{"compound": "the (40-45)[1-210] symmetric tilt grain boundary in hcp Ru", "method": "DFT (r2SCAN)", "remark": "not checked against measurements", "work of separation to the crystal's plain, relaxed faces [J/m²]": 4.78, "work of cleaving the perfect crystal on the boundary's planes [J/m²]": 6.55}
{"compound": "cubic Ge", "space_group": "#227", "system": "zinc replacing germanium at the Shockley partial of 30° character, Burgers vector 1/6⟨112⟩, line along ⟨110⟩, glide plane (111), core structure: glide set, with its core atoms paired along the line, one defect per 16.1 Å of line", "method": "DFT (r2SCAN)", "remark": "this method missed its lab check in Si", "binding energy to the dislocation (positive if they attract, Fermi level 0.09 eV above the valence band) [eV]": 0.50, "binding energy to the dislocation (positive if they attract, Fermi level 0.23 eV above the valence band) [eV]": 0.35}
{"compound": "cubic In3AlAs4", "space_group": "#215", "system": "Ni_Al, atomically ordered alloy", "method": "r2SCAN+rVV10", "distance from the Ni atom to its nearest neighbour, As (charge 0) [Å]": 2.35, "displacement of the Ni atom from the lattice site (charge 0) [Å]": 0.01, "distance from the Ni atom to its nearest neighbour, As (charge -1) [Å]": 2.34, "displacement of the Ni atom from the lattice site (charge -1) [Å]": 0.14}
{"compound": "SiMe2Cl2 adsorbed on bare Si(100), with buckled dimers (p(2×2))", "system": "non-dissociative adsorption, θ = 0.85 nm⁻²", "method": "r2SCAN+rVV10", "remark": "at best metastable, as a reacted form is lower in r2SCAN+rVV10", "deformation energy of the surface [eV]": 0.09, "deformation energy of the adsorbate [eV]": 0.08, "interaction energy of the deformed adsorbate and surface [eV]": -0.77, "nonlocal dispersion term of the adsorption energy [eV]": -0.28}
{"compound": "gas-phase reaction AsH2Me → AsH + CH4", "method": "CCSD(T)//PBE0-D3(BJ)", "remark": "not checked against measurements", "reaction enthalpy at 298 K [kJ/mol]": 112.5}
{"compound": "OH-terminated α-Al2O3(0001) with a bridging-OH coverage of 15.3 per nm²", "system": "reaction O-H* + Ta(NMe2)5 → O-Ta(NMe2)4* + HNMe2 (first ligand exchange), 1.37 nm² simulation cell", "method": "RPBE//r2SCAN+rVV10", "remark": "r2SCAN+rVV10 missed its lab check on barriers; includes a rearrangement after desorption", "overall barrier (largest rise from any state to a later one, desorption included) [eV]": 3.13}
{"compound": "H/InP(110) with 16.3 H atoms nm⁻² adsorbed on the originally clean surface", "system": "removal of one surface atom as PH3(g), in-plane supercell area: 1.47 nm2", "method": "RPBE//r2SCAN+rVV10", "remark": "not checked against measurements; a rebuilt layer, which a real surface needn't reach; an upper bound", "removal energy (at the easiest site found, with any ligands taken from the surface) [eV]": 0.50}
{"compound": "adsorbate-free (111) surface of CoSi2 with Si/Co/Si as its top three atomic layers", "system": "S atom (in FS; bonded to F, and to Si and Co of the surface) of reacted SF4 (split into FS (on Co and Si) and 3 × F (on Si)), adsorbed at a surface density of 0.91 × 10¹⁴ per cm²", "method": "r2SCAN on r2SCAN+rVV10 geometries", "remark": "other products may be lower", "Bader charge of S (ground state) [e]": 0.04, "Bader charge of S (with the core hole, counting its charge) [e]": -0.06, "adsorbate's gain of Bader electrons with the core hole (which overstates the charge transfer)": 0.95}
{"compound": "gaseous [InH2Br]2", "method": "PBE0-D3(BJ)", "In-H distance (centre to ligand) [Å]": 1.702, "shortest In-Br distance (centre to ligand) [Å]": 2.698, "longest In-Br distance (centre to ligand) [Å]": 2.701, "intrinsic atomic orbital charge on the central In [e]": 0.59, "Bader charge on the central In [e]": 1.22, "distance between the two central atoms [Å]": 3.806}
{"compound": "iPrOH adsorbed on bare Ir(111)", "system": "non-dissociative adsorption, θ = 0.98 nm⁻²", "method": "vdW-DF2", "shortest bond from adsorbate O to surface Ir [Å]": 2.40}
{"compound": "dysprosium-doped HfO2 in the polar Pca2_1 phase, Dy on 18.8% of cation sites with compensating V_O on 4.69% of O sites", "system": "zero stress, one Hf26Dy6O61 special quasirandom structure (SQS)", "method": "r2SCAN+rVV10", "remark": "the polar phase is strongly distorted", "mean Bader charge of Dy [e]": 2.21, "mean Bader charge of Hf [e]": 2.72, "mean Bader charge of O [e]": -1.38}
{"compound": "hexagonal WC", "space_group": "#187", "system": "freestanding 1.17-nm-thick (11-20)-oriented thin film, 8 monolayers", "method": "DFT (r2SCAN)", "remark": "magnetic here, unlike the bulk, perhaps spuriously", "relaxed interlayer spacing (layers 1 and 2 from the top) [Å]": 1.322, "relaxed interlayer spacing (layers 2 and 3 from the top) [Å]": 1.473, "relaxed interlayer spacing (layers 3 and 4 from the top) [Å]": 1.452}